First-principles data

Mg3CoF8 in Cmmm, +2% biaxial strain in the (100) plane; DFT-PBEsol; lattice parameter a: 6.493 Å; b: 6.700 Å; unit-cell edge length c: 6.281 Å; crystal density: 3.450 g/cm^3; average nearest-neighbor distance ⟨dNN⟩: 2.003 Å; d_min(F–first shell): 1.977 Å
face-centered cubic Pt, at 16 GPa; DFT-r2SCAN; lattice parameter a: 3.877 Å; crystal density: 22.23 g/cm^3; average nearest-neighbor distance ⟨dNN⟩: 2.742 Å; d_min(Pt–first shell): 2.742 Å; longest Pt bond length in the first coordination shell: 2.742 Å; relative volume variation: -4.975 %; vs measured: Pt (fcc, Fm-3m) at ambient pressure: a = 3.924 Å; Pt (native platinum, Fm-3m) at ambient pressure: density = 21.45 g/cm³
Si5C7 in Amm2, at 1 GPa; r²SCAN+rVV10; lattice parameter a: 6.600 Å; b: 2.845 Å; unit-cell edge length c: 16.43 Å; crystal density: 2.417 g/cm^3; average nearest-neighbor distance ⟨dNN⟩: 1.604 Å; d_min(C–first shell): 1.453 Å
CoPdSi2 in #4; DFT-PBEsol; lattice parameter a: 4.590 Å; b: 4.613 Å; unit-cell edge length c: 4.606 Å; crystal density: 7.548 g/cm^3; average nearest-neighbor distance ⟨dNN⟩: 2.379 Å; β angle of the conventional unit cell: 91.83 degrees